First-principles data

1. a C dangling bond (backed by three Si) with added H near the interface of SiO2 on the polar faces of 4H-SiC (model 3), 0.9 Å into the 4H-SiC from interface 2, the C face, (000-1), of 4H-SiC against SiO2: r²SCAN (remark: one site in one model; this method missed its lab check) C-H bond length (charge state 0) 1.099 Å, harmonic C-H stretch wavenumber (charge state 0) 3010 cm-1, anharmonic C-H stretch wavenumber (charge state 0) 2891 cm-1, harmonic C-D stretch wavenumber (charge state 0) 2210 cm-1, anharmonic C-D stretch wavenumber (charge state 0) 2145 cm-1